PBEsol ΔSCF on r2SCAN+rVV10 geometries run on clean NiAl(110), Ge atom (in Cl3Ge; bonded to 3 Cl, and to Ni of the surface) of reacted GeCl4 (split into Cl3Ge (on Al and Ni) and Cl (on Al and Ni)), surface coverage 1.08 nm⁻² (remark: its lab check passed, but had no case like this; a 3p hole stands in for the 3d one; other products may be lower) finished: Ge 3d5/2 XPS peak position on a Fermi-referenced binding-energy scale calibrated with one measured line = 30.48 eV
r2SCAN-D4//ωB97X-D3(BJ) run on gas-phase dissociative electron attachment e⁻ + GeMe2(OH)2 → GeMe(OH)2⁻ + CH3 (remark: not checked against measurements) finished: 0 K thermochemical limit for the reaction = 1.40 eV
DFT-r2SCAN run on cubic Mo3Al in Pm-3n, No. 223, fluorine interstitial, a further low-energy site, F surrounded by 1 Al and 3 Mo, offset 1.47 Å from the closest undisplaced Al position finished: Bader charge on F = -0.93 e, V_Bader(F) = 8.0 Å³
rev-vdW-DF2 run on adsorbed CH2CCH species on the N-terminated (10-11) facet of ε-phase TaN (remark: this method missed its lab check) finished: reaction energy of formation from gaseous CH4 and gaseous H2 = 1.45 eV
DFT-HSE06 run on beta-Ga2O3 in C2/m, F on O's site next to a vacancy of Ga, charge -1, spin 1/2, on the Ga site with 4 O at a mean 1.84 Å and the O site with 3 Ga at a mean 1.91 Å, about Cs symmetry, nucleus: Ga with 6 O at 1.91 to 2.09 Å, 1.97 Å from the atom with the most spin, mean of 2 alike (remark: the isotropic part lacks core polarization) finished: principal value of A(⁶⁹Ga) closest to zero = -84.6 MHz, ⁶⁹Ga principal hyperfine coupling constant (second largest in magnitude) = -85.3 MHz, largest-magnitude principal value of the ⁶⁹Ga hyperfine tensor = -87.1 MHz
RPBE run on cubic OsAl in Pm-3m, No. 221, chlorine at the osmium position (remark: not checked against measurements) finished: defect formation energy relative to the lowest-energy Cl site at the Os-rich limit where a native defect becomes spontaneous = 0.00 eV, defect formation energy relative to the lowest-energy Cl site at the Al-rich limit where a native defect becomes spontaneous = 0.00 eV, E_f − E_f,min for Cl sites at mid-range chemical potentials = 0.00 eV
r2SCAN-D4//ωB97X-D3(BJ) run on gas-phase ion-pair formation e⁻ + Al(NMe2)2 → Al(NMe2)⁺ + NMe2⁻ + e⁻ (remark: not checked against measurements) finished: 0 K thermochemical limit for the reaction = 9.37 eV
r2SCAN+rVV10 run on a free-standing (111) film of 4 cation layers cut from polar orthorhombic (Pca21) Hf0.5Zr0.5O2, polar axis c, Hf and Zr in alternate planes, with 1 × (F⁻ added on the positive face and O replaced by F on the negative face) per 45 Å² cell (remark: not checked against measurements) finished: surface formation energy (mean of both faces, relative to the crystal and free HF and H2O at 0 K) = 1.05 J m-2, relative energy ΔE with the bulk m-phase (P21/c) and isolated HF and H2O at 0 K as reference states = 412.0 meV per cation, polymorph energy of the bulk from which the slab was cut, measured from the monoclinic (P21/c) bulk = 38.7 meV per cation, energy of reaction of HF with the clean slab to give surface charges and H2O, per charge pair (negative if downhill) = -3.262 eV, vacuum level on the side the polarization points toward minus that on the opposite side = 0.38 eV, shift in bulk-based ionization potential from the bare-slab value (averaged over both surfaces) = 0.14 eV
rev-vdW-DF2 run on the reaction IrH(CO)4(g) → Ir(s) + 7/4 C(s) + 2 CO2(g) + 1/4 CH4(g) (remark: this method missed its lab check, putting depositions too far uphill) finished: electronic reaction energy ΔEr = -2.73 eV, ΔG_rxn (200 °C, each gas at 1 bar) = -2.99 eV, ΔG_rxn (300 °C, each gas at 1 bar) = -3.06 eV, ΔG_rxn (400 °C, each gas at 1 bar) = -3.13 eV
DFT-r2SCAN run on polar orthorhombic (Pca21) HfO2 with Gd on 12.5% of the cation sites and Ta on 12.5% of the cation sites, stress-free, one quasi-random Hf24Gd4Ta4O64 cell, single domain, axis 1 the long one and 3 along the polarization as counted from fluorite (remark: not checked against measurements) finished: piezoelectric strain constant d33 = -2.4 pm/V, piezoelectric strain constant d31 = -6.3 pm/V, piezoelectric strain constant d32 = -1.6 pm/V, piezoelectric strain constant d15 = -4.7 pm/V, piezoelectric strain constant d24 = 8.1 pm/V, substrate-clamped piezoelectric response d33,f along c = -4.43 pm/V
LAK on r2SCAN geometries run on amorphous indium gallium zinc oxide with an atomic ratio of In:Ga:Zn = 2:3:1, O atom (bonded to 1 In and 2 Ga; 3.01 Å from the defect) at an O vacancy (charge +2; the missing O was bonded to 1 In and 2 Ga; nearest metals In at 2.1 Å, Ga at 2.3 Å, Ga at 2.5 Å, Ga at 2.6 Å and Ga at 3.5 Å) (remark: such values missed their lab check; a learned potential made the glass) finished: ¹⁷O quadrupolar coupling constant C_Q = -4.02 MHz
LDA on r2SCAN geometries run on cubic ZnS in F-43m, No. 216, (111) coherent twin boundary, rotational twin, 3% out-of-plane tensile strain, constant-stress energetics (work against the stress included) (remark: not checked against measurements) finished: fault energy per unit area = 4.3 mJ/m²